## Ca-substituted polar orthorhombic HfO$_2$ with Ca on 3.12% of cation sites and 1.56% of the O sites vacant to compensate it, clamped to the polar phase's (111) plane at -1% biaxial strain, in its own lowest orientation, one quasi-random Hf31CaO63 cell
LDA results
remark: not checked against measurements
energy difference from the polar Pca2_1 film, E − E$_{film}$(Pca2_1): 0.0 meV per formula unit

## orthorhombic Pca2₁ HfO$_2$, clamped to the polar phase's (101) plane at 0% biaxial strain, in its own lowest orientation
LDA results
remark: not checked against measurements
energy difference from the polar Pca2_1 film, E − E$_{film}$(Pca2_1): 0.0 meV per formula unit

## monoclinic (P21/c) ZrO2 with Ce on 6.25% of the cation sites, clamped to the polar phase's (111) plane at +2% biaxial strain, in its own lowest orientation, one quasi-random Zr30Ce2O64 cell
HSE06 on r2SCAN+rVV10 geometries results
remark: not checked against measurements
energy difference from the polar Pca2_1 film, E − E$_{film}$(Pca2_1): -8.6 meV per formula unit

## antipolar orthorhombic (Pbca) Hf$_{0.5}$Zr$_{0.5}$O$_2$ doped with 6.25 cat.% Ti, clamped to the polar phase's (111) plane at -3% biaxial strain, in its own lowest orientation, one quasi-random Hf15Zr15Ti2O64 cell
LDA results
remark: not checked against measurements
energy difference from the polar Pca2_1 film, E − E$_{film}$(Pca2_1): -26.2 meV per formula unit